aq. HO2⁻ oxidation of GeF3-SiH3 (Ge-Si bond, cluster model for SiGe) (stepwise oxidation mechanism, 3 additional explicit waters, etchant concentration 1 mol/L) was studied in ωB97M-V/SMD//B3LYP-D4 (remark: this method missed its lab check; ωB97M-V's barriers for Ge and SiGe are far above those from measured etch rates), where its Gibbs energy of activation at 25 °C taken as the largest increase from the reactants or any preceding minimum equals 78.1 kJ mol⁻¹ and its log10 of the Eyring rate constant per bond (s⁻¹) at 25 °C and 1 M etchant equals -0.9.

The etch step (*Ge)(*Si)(*SiH)SiF + HF(g) → (*Ge)(*Si)SiF2 + *SiH2 (HF breaking the Si-Si dimer bond; Ge in place of one of the site's Si neighbours) on H-terminated Si(100)-(2×1), one H per dimer atom (1.18 nm² surface cell) was studied in r2SCAN+rVV10 (remark: this method missed its lab check on barriers), where its activation barrier relative to the adsorbed state equals 1.47 eV, its transition state energy with respect to the separated reactants equals 1.09 eV and its reverse activation energy equals 2.68 eV.

AlMe2Cl adsorbed on bare Si0.5Ge0.5(100), with buckled dimers (p(2×2)) (molecular adsorbate, areal density 0.82 nm⁻²) was studied in RPBE-D3//r2SCAN+rVV10 (remark: the same calculation in r2SCAN+rVV10 missed its lab check; one random arrangement of the alloy; at best metastable, as a reacted form is lower in r2SCAN+rVV10), where its binding energy relative to ½ (Me2AlCl)2 in the gas phase (negative = more stable than the free molecule) equals -0.89 eV.

Within HSE06 on r2SCAN geometries, an O atom (neighbours Zn at 1.91 Å (which has 4 O), Zn at 1.97 Å (4 O), Zn at 2.07 Å (4 O), In at 2.20 Å (5 O); 2.55 Å from the defect) at interstitial H (charge -1; as H on metal; nearest metals Zn at 1.7 Å, In at 1.8 Å, Zn at 2.5 Å, In at 2.8 Å and Zn at 3.3 Å) in indium zinc oxide (amorphous, 1 In per 1 Zn) (remark: such values missed their lab check; a learned potential made the glass; usually not the lowest form at this charge) is found to have a NQCC C_Q for ¹⁷O of -2.68 MHz and an EFG asymmetry parameter η of 0.39.